DFT results

With r2SCAN, we obtain for Ca2MnGe2O8 (P4bm) a highest spin magnetic moment among all atomic sites of 2.630 μ_B. With r2SCAN, we obtain for Ca₂InVO₅ (Ima2) a highest spin magnetic moment among all atomic sites of 1.800 μ_B. Calculations on Y₆CoBr₁₀ (P-1) (-2% uniaxial strain along [100]) with PBEsol (remark: doubtful: the cells may differ in a second way, such as a distortion that only some of them made, so their differences needn't come from the stated change) yield a highest spin magnetic moment among all atomic sites of 0.066 μ_B, a total energy per atom referenced to zero strain of 2.324 meV atom⁻¹ and a uniaxial stress σ (positive in tension) of -0.890 GPa. With PBE+U, we obtain for MgCuO₂ (P3m1) (P3m1 order with 38% unlike pairs) (remark: doubtful) a highest spin magnetic moment among all atomic sites of 0.747 μ_B. With MS2, we obtain for Ba₂LaFeO₆ (Fm-3m) a highest spin magnetic moment among all atomic sites of 2.424 μ_B. With PBEsol, we obtain for a free-standing 2D crystal of AgCrP₂Se₆ (+2.4% uniaxial strain in its plane, at right angles to a shortest lattice vector) a highest spin magnetic moment among all atomic sites of 2.683 μ_B, a total energy per atom referenced to zero strain of 2.716 meV atom⁻¹ and an in-plane uniaxial stress (+ tensile, − compressive) of 1.104 N/m. With rev-vdW-DF2, we obtain for Ti2FeAlO6 (Pmm2) (remark: doubtful) a highest spin magnetic moment among all atomic sites of 3.504 μ_B. Calculations on Ba3Ni4Pb4 (I-43m) with PBE yield a highest spin magnetic moment among all atomic sites of 0.330 μ_B. Calculations on VSnS₄ (P3m1) with HSE06 yield a highest spin magnetic moment among all atomic sites of 1.347 μ_B. With PBE, we obtain for Nb6Co16Ge7 (Fm-3m) a highest spin magnetic moment among all atomic sites of 0.050 μ_B. With HSE03, we obtain for FeOCl (P2/c) (-1.5% uniaxial strain along [100], other dimensions held) a highest spin magnetic moment among all atomic sites of 3.873 μ_B. With PBE+U, we obtain for Na₂CuCrF₆ (Pnnm) a highest spin magnetic moment among all atomic sites of 2.930 μ_B. With PBE+U, we obtain for Fe₂S₃O₉ (P6₃/m) a highest spin magnetic moment among all atomic sites of 4.290 μ_B. With PBE+U, we obtain for orthorhombic perovskite NaMnF₃ a highest spin magnetic moment among all atomic sites of 4.660 μ_B. Calculations on MgCoIr₃O₈ (P6₃mc) with PBE+U yield a highest spin magnetic moment among all atomic sites of 2.660 μ_B. Calculations on Ca4In2Mn2O11 (P4/mmm) with r2SCAN (remark: not the ground state) yield a highest spin magnetic moment among all atomic sites of 2.383 μ_B. With HSE06, we obtain for Ba₂FeNbO₆ (P4/mmm) (-3% biaxial strain in the (110) plane) (remark: not the ground state) a highest spin magnetic moment among all atomic sites of 4.200 μ_B. Calculations on Li6MnCl8 (Fm-3m) with PBE yield a highest spin magnetic moment among all atomic sites of 4.330 μ_B. Calculations on EuIr₄P₄ (P4₂/nmc) with PBE+U yield a highest spin magnetic moment among all atomic sites of 6.670 μ_B. Calculations on Fe₂NiB (Pnma) with PBE yield a highest spin magnetic moment among all atomic sites of 2.060 μ_B. With r2SCAN, we obtain for Y₂Mn₂S₇ (Fd-3m) a highest spin magnetic moment among all atomic sites of 3.142 μ_B. Calculations on NaFeO2 (C2/m) (-1% uniaxial strain along [001]) with PBEsol yield a highest spin magnetic moment among all atomic sites of 3.629 μ_B, a total energy per atom referenced to zero strain of 0.667 meV atom⁻¹ and a uniaxial stress σ (positive in tension) of -1.771 GPa. As measured, unstrained NaFeO2 (β, Pna21) has an ordered moment of 4.2 μB (for Fe, 290 K). Calculations on Na2MgNiF7 (Imma) with PBE+U yield a highest spin magnetic moment among all atomic sites of 2.340 μ_B. With r2SCAN, we obtain for Cs₂V₂O₃F₂ (C2/m) a highest spin magnetic moment among all atomic sites of 1.750 μ_B. With PBEsol, we obtain for CeB3C3 (R3m) (+3% biaxial strain in the (0001) plane) a highest spin magnetic moment among all atomic sites of 0.240 μ_B, a total energy per atom referenced to zero strain of 7.417 meV atom⁻¹ and an avg. in-plane stress (+ = tension) of 3.538 GPa. With SCAN, we obtain for CdMnTe₂ (Cm) a highest spin magnetic moment among all atomic sites of 4.325 μ_B. Calculations on BaFe₂Ga₂O₇ (C2/c) with r2SCAN yield a highest spin magnetic moment among all atomic sites of 3.950 μ_B. With SCAN, we obtain for MoVS₂Se₂ (P-6m2) (+2.4% biaxial strain in the (0001) plane) a highest spin magnetic moment among all atomic sites of 1.132 μ_B. Calculations on GeCr₂SiTe₆ (R3) with rVV10 yield a highest spin magnetic moment among all atomic sites of 2.997 μ_B. Calculations on Sn₂CoZnS₄ (P4/mmm) with PBEsol (remark: doubtful) yield a highest spin magnetic moment among all atomic sites of 1.342 μ_B. With r2SCAN, we obtain for SnFeGe (Ima2) (spins alternating (100) planes) a highest spin magnetic moment among all atomic sites of 1.544 μ_B. With r2SCAN, we obtain for Ca₅V₂BiO₁₀ (P1) a highest spin magnetic moment among all atomic sites of 1.640 μ_B.